First-principles data

formula & space group & method & result \\
\hline
Ba$_{4}$CaCu$_{3}$O$_{9}$ & Pm$\bar{3}$n & r2SCAN meta-GGA & unscreened plasma frequency 2.30 eV; v$_{F}$,rms 3.63 ×10⁵ m/s; ρλ 42.9 ×10⁻¹⁶ Ω m² \\
La$_{2}$Ag$_{5}$Cl$_{12}$ & P$\bar{1}$ & r²SCAN+rVV10 & unscreened plasma frequency 0.91 eV; v$_{F}$,rms 1.87 ×10⁵ m/s; ρλ 114 ×10⁻¹⁶ Ω m²; min. plasma freq. 0.21 eV; largest principal value of ω$_{p}$ 1.52 eV; resistivity scaling figure of merit ρλ for the best axis 40.9 ×10⁻¹⁶ Ω m² \\
Sr$_{2}$Rh$_{3}$Sn & R$\bar{3}$m & r2SCAN meta-GGA & unscreened plasma frequency 3.87 eV; v$_{F}$,rms 4.60 ×10⁵ m/s; ρλ 16.7 ×10⁻¹⁶ Ω m²; min. plasma freq. 3.51 eV; largest principal value of ω$_{p}$ 4.51 eV; resistivity scaling figure of merit ρλ for the best axis 13.0 ×10⁻¹⁶ Ω m² \\
Ti2SeS3 & R-3m & r²SCAN+rVV10 & unscreened plasma frequency 0.70 eV; v$_{F}$,rms 2.47 ×10⁵ m/s; ρλ 270 ×10⁻¹⁶ Ω m²; min. plasma freq. 0.27 eV; largest principal value of ω$_{p}$ 0.84 eV; resistivity scaling figure of merit ρλ for the best axis 197 ×10⁻¹⁶ Ω m² \\
Nd$_{3}$Tl$_{5}$ & Cmcm & r2SCAN meta-GGA & unscreened plasma frequency 2.71 eV; v$_{F}$,rms 3.90 ×10⁵ m/s; ρλ 28.1 ×10⁻¹⁶ Ω m²; min. plasma freq. 2.45 eV; largest principal value of ω$_{p}$ 2.86 eV; resistivity scaling figure of merit ρλ for the best axis 26.0 ×10⁻¹⁶ Ω m² \\
Ti$_{2}$VAlC & P4/mmm & r2SCAN meta-GGA & unscreened plasma frequency 1.24 eV; v$_{F}$,rms 1.89 ×10⁵ m/s; ρλ 65.8 ×10⁻¹⁶ Ω m²; min. plasma freq. 1.06 eV; largest principal value of ω$_{p}$ 1.54 eV; resistivity scaling figure of merit ρλ for the best axis 39.5 ×10⁻¹⁶ Ω m² \\
Mn$_{2}$Co$_{2}$Al$_{7}$ & C2/m & r2SCAN meta-GGA & unscreened plasma frequency 1.77 eV; v$_{F}$,rms 2.64 ×10⁵ m/s; ρλ 43.9 ×10⁻¹⁶ Ω m²; min. plasma freq. 1.59 eV; largest principal value of ω$_{p}$ 1.91 eV; resistivity scaling figure of merit ρλ for the best axis 36.4 ×10⁻¹⁶ Ω m² \\
BaRhS2 & Cmcm & r²SCAN+rVV10 & unscreened plasma frequency 2.06 eV; v$_{F}$,rms 2.98 ×10⁵ m/s; ρλ 39.6 ×10⁻¹⁶ Ω m²; min. plasma freq. 0.92 eV; largest principal value of ω$_{p}$ 3.23 eV; resistivity scaling figure of merit ρλ for the best axis 18.7 ×10⁻¹⁶ Ω m² \\
SrCu$_{7}$Zn$_{5}$ & Imm2 & r2SCAN meta-GGA & unscreened plasma frequency 5.64 eV; v$_{F}$,rms 7.49 ×10⁵ m/s; ρλ 12.2 ×10⁻¹⁶ Ω m²; min. plasma freq. 5.29 eV; largest principal value of ω$_{p}$ 5.96 eV; resistivity scaling figure of merit ρλ for the best axis 10.9 ×10⁻¹⁶ Ω m² \\
Ag$_{2}$MnS$_{3}$ & Cc & r2SCAN meta-GGA & unscreened plasma frequency 2.07 eV; v$_{F}$,rms 3.00 ×10⁵ m/s; ρλ 37.5 ×10⁻¹⁶ Ω m²; min. plasma freq. 1.86 eV; largest principal value of ω$_{p}$ 2.26 eV; resistivity scaling figure of merit ρλ for the best axis 32.5 ×10⁻¹⁶ Ω m² \\
Ca5Ge3F & I4/mcm & r2SCAN meta-GGA & unscreened plasma frequency 1.36 eV; v$_{F}$,rms 2.07 ×10⁵ m/s; ρλ 61.0 ×10⁻¹⁶ Ω m²; min. plasma freq. 1.11 eV; largest principal value of ω$_{p}$ 1.75 eV; resistivity scaling figure of merit ρλ for the best axis 37.8 ×10⁻¹⁶ Ω m² \\
beta-LaYbS$_{3}$ & - & r2SCAN meta-GGA & unscreened plasma frequency 0.25 eV; v$_{F}$,rms 0.87 ×10⁵ m/s; ρλ 812 ×10⁻¹⁶ Ω m²; min. plasma freq. 0.23 eV; largest principal value of ω$_{p}$ 0.27 eV; resistivity scaling figure of merit ρλ for the best axis 751 ×10⁻¹⁶ Ω m² \\
Mg$_{2}$Ir$_{2}$Si & P4/mbm & r2SCAN meta-GGA & unscreened plasma frequency 4.72 eV; v$_{F}$,rms 5.65 ×10⁵ m/s; ρλ 14.1 ×10⁻¹⁶ Ω m²; min. plasma freq. 3.27 eV; largest principal value of ω$_{p}$ 6.74 eV; resistivity scaling figure of merit ρλ for the best axis 7.22 ×10⁻¹⁶ Ω m² \\
ordered CoSe$_{0.5}$S$_{1.5}$ & P$\bar{3}$m1 & r²SCAN+rVV10 & unscreened plasma frequency 3.70 eV; v$_{F}$,rms 3.31 ×10⁵ m/s; ρλ 13.4 ×10⁻¹⁶ Ω m²; min. plasma freq. 2.90 eV; largest principal value of ω$_{p}$ 4.03 eV; resistivity scaling figure of merit ρλ for the best axis 11.3 ×10⁻¹⁶ Ω m² \\
Sr$_{2}$PtAu$_{3}$ & Pmm2 & r2SCAN meta-GGA & unscreened plasma frequency 4.48 eV; v$_{F}$,rms 7.69 ×10⁵ m/s; ρλ 19.6 ×10⁻¹⁶ Ω m²; min. plasma freq. 3.57 eV; largest principal value of ω$_{p}$ 5.03 eV; resistivity scaling figure of merit ρλ for the best axis 14.9 ×10⁻¹⁶ Ω m² \\
BaAg2Ga2 & P4/nmm & r2SCAN meta-GGA & unscreened plasma frequency 4.32 eV; v$_{F}$,rms 5.17 ×10⁵ m/s; ρλ 15.4 ×10⁻¹⁶ Ω m²; min. plasma freq. 3.45 eV; largest principal value of ω$_{p}$ 4.69 eV; resistivity scaling figure of merit ρλ for the best axis 12.5 ×10⁻¹⁶ Ω m² \\
La$_{2}$YScSb$_{4}$ & P2/m & r²SCAN+rVV10 & unscreened plasma frequency 1.63 eV; v$_{F}$,rms 5.24 ×10⁵ m/s; ρλ 100 ×10⁻¹⁶ Ω m²; min. plasma freq. 1.55 eV; largest principal value of ω$_{p}$ 1.78 eV; resistivity scaling figure of merit ρλ for the best axis 86.9 ×10⁻¹⁶ Ω m² \\
Pd$_{3}$CuGa$_{4}$ & R3 & r2SCAN meta-GGA & unscreened plasma frequency 4.97 eV; v$_{F}$,rms 9.23 ×10⁵ m/s; ρλ 19.0 ×10⁻¹⁶ Ω m²; min. plasma freq. 4.56 eV; largest principal value of ω$_{p}$ 5.16 eV; resistivity scaling figure of merit ρλ for the best axis 17.5 ×10⁻¹⁶ Ω m² \\
Ba$_{2}$AgTeO$_{6}$ & Fm$\bar{3}$m & r2SCAN meta-GGA & unscreened plasma frequency 2.75 eV; v$_{F}$,rms 3.89 ×10⁵ m/s; ρλ 25.6 ×10⁻¹⁶ Ω m²; current spin polarization -13 % \\
Sr6Ag3N & P21/c & r2SCAN meta-GGA & unscreened plasma frequency 1.36 eV; v$_{F}$,rms 2.30 ×10⁵ m/s; ρλ 67.2 ×10⁻¹⁶ Ω m²; min. plasma freq. 1.24 eV; largest principal value of ω$_{p}$ 1.44 eV; resistivity scaling figure of merit ρλ for the best axis 61.7 ×10⁻¹⁶ Ω m² \\
Nb$_{2}$Pd$_{4}$Pt & C2/m & r2SCAN meta-GGA & unscreened plasma frequency 3.35 eV; v$_{F}$,rms 2.92 ×10⁵ m/s; ρλ 14.8 ×10⁻¹⁶ Ω m²; min. plasma freq. 2.75 eV; largest principal value of ω$_{p}$ 4.01 eV; resistivity scaling figure of merit ρλ for the best axis 10.2 ×10⁻¹⁶ Ω m² \\
filled skutterudite EuRu$_{4}$P$_{12}$ & - & r2SCAN meta-GGA & unscreened plasma frequency 1.40 eV; v$_{F}$,rms 2.51 ×10⁵ m/s; ρλ 85.8 ×10⁻¹⁶ Ω m²; current spin polarization -44 % \\
La$_{6}$MnBi$_{2}$ & P$\bar{6}$2m & r²SCAN+rVV10 & unscreened plasma frequency 1.65 eV; v$_{F}$,rms 2.34 ×10⁵ m/s; ρλ 46.9 ×10⁻¹⁶ Ω m²; min. plasma freq. 1.44 eV; largest principal value of ω$_{p}$ 2.02 eV; resistivity scaling figure of merit ρλ for the best axis 31.4 ×10⁻¹⁶ Ω m² \\
YbPdGe & Imm2 & r2SCAN meta-GGA & unscreened plasma frequency 2.13 eV; v$_{F}$,rms 1.60 ×10⁵ m/s; ρλ 20.8 ×10⁻¹⁶ Ω m²; min. plasma freq. 1.56 eV; largest principal value of ω$_{p}$ 2.85 eV; resistivity scaling figure of merit ρλ for the best axis 11.4 ×10⁻¹⁶ Ω m² \\